Calculated properties

LDA gives TaSe2 (P63/mmc) (P = 1 GPa) a density of electronic states g(E) within roughly 0.2 eV on either side of the Fermi level of 0.820 states/eV per atom.
PBE predicts that VNbO4 (I-4m2) (+0.5% equibiaxial strain in (001)) has a density of electronic states g(E) within roughly 0.2 eV on either side of the Fermi level of 0.578 states/eV per atom, a near-EF spin polarization of 90.33 % and a largest on-site spin moment of 1.638 Bohr magnetons.
PBE predicts that Li2AuP (P63/mmc) (+2.4% equibiaxial strain in (0001)) has a density of electronic states g(E) within roughly 0.2 eV on either side of the Fermi level of 0.072 states/eV per atom.
PBEsol predicts that MnFe3 (P-6m2) has a density of electronic states g(E) within roughly 0.2 eV on either side of the Fermi level of 1.179 states/eV per atom and a ⟨vF⟩ of 3.227 10⁵ m/s.
r2SCAN gives HfMoCO (P3m1) (fixed HfMoCN cell) a density of electronic states g(E) within roughly 0.2 eV on either side of the Fermi level of 0.377 states/eV per atom and a ⟨vF⟩ of 2.429 10⁵ m/s.
r²SCAN+rVV10 gives Cu2GeO4 (I-42m) a density of electronic states g(E) within roughly 0.2 eV on either side of the Fermi level of 0.395 states/eV per atom.
PBEsol predicts that CrNi3 (R-3m) has a density of electronic states g(E) within roughly 0.2 eV on either side of the Fermi level of 1.553 states/eV per atom, a ⟨vF⟩ of 2.365 10⁵ m/s, a near-EF spin polarization of -24.47 % and a largest on-site spin moment of 0.377 Bohr magnetons.
LDA gives GeSn2C3 (P3m1) a density of electronic states g(E) within roughly 0.2 eV on either side of the Fermi level of 0.254 states/eV per atom.
PBE predicts that Ag4Sn (Ccce) has a density of electronic states g(E) within roughly 0.2 eV on either side of the Fermi level of 0.384 states/eV per atom.
PBE predicts that CrMoC2 (R-3m) (+2% (0001) biaxial strain, out-of-plane dimension fixed) has a density of electronic states g(E) within roughly 0.2 eV on either side of the Fermi level of 0.505 states/eV per atom, a ⟨vF⟩ of 3.693 10⁵ m/s, a near-EF spin polarization of 23.31 %, a largest on-site spin moment of 1.954 Bohr magnetons, an energy relative to the unstrained structure of 15.68 meV atom⁻¹ and a mean in-plane stress (negative in compression) of 12.63 GPa.
PBEsol predicts that ordered Ta0.5Nb1.5Se3 (Pm) (+2% equibiaxial strain in (001)) has a density of electronic states g(E) within roughly 0.2 eV on either side of the Fermi level of 0.452 states/eV per atom, an energy relative to the unstrained structure of 6.658 meV atom⁻¹ and a mean in-plane stress (negative in compression) of 2.793 GPa.
PBE gives Ge3Si2C (Imm2) (uniaxial strain ε = +3% along [001]) a density of electronic states g(E) within roughly 0.2 eV on either side of the Fermi level of 0.065 states/eV per atom.